First-principles data

We ran GGA-PBEsol on a (110) slab of lithium bismuth iodide LiBiI4 (space group #74) (12.5 Å thick layer) and found that its surface energy γ is 0.20 J m-2. When In4Al4As3PBi4 (space group Imm2) is calculated with GGA-PBEsol, the ρ_calc is 5.858 g/cm3, the average nearest-neighbor distance ⟨d_NN⟩ is 2.583 Å, the lattice parameter a is 8.623 Å, the b-axis lattice constant is 8.782 Å, the cell parameter along the c axis is 12.42 Å and the mean As–neighbor distance (4 nearest neighbors) is 2.596 Å. We ran GGA-PBE on a neutral vacancy on the Zr sublattice (VZr) in zirconium tantalum aluminum carbide ZrTaAlC (space group #164) (32-atom simulation cell) and found that its near-Fermi-level density of states (DOS, window half-width ≈ 0.4 eV) is 0.481 states/eV per atom. When a Ti dopant on a Hf site (TiHf) in L12 Rh3Hf (1 in every 8 substituted) is calculated with GGA-PBE, the substitutional energy is 0.56 eV. We ran GGA-PBE on Sn2Ge3Se2Te3 (space group #8) and found that its calculated VBM–CBM gap is 0.00 eV. When a (010) slab of hafnium niobium titanium carbide Hf2NbTi2C5 (space group #44) (6.7 Å thick layer) is calculated with r²SCAN (remark: doubtful), the near-Fermi-level density of states (DOS, window half-width ≈ 0.2 eV) is 0.190 states/eV per atom. When a (110) slab of vanadium nickel silicide VNiSi (space group #216) (9.6 Å thick layer) is calculated with MACE-MPA-0 (machine-learned potential), the surface energy γ is 1.94 J m-2. We ran r²SCAN on the (001) orthorhombic PtSi surface (space group #62) (9.0 Å thick layer) and found that its near-Fermi-level density of states (DOS, window half-width ≈ 0.2 eV) is 0.364 states/eV per atom.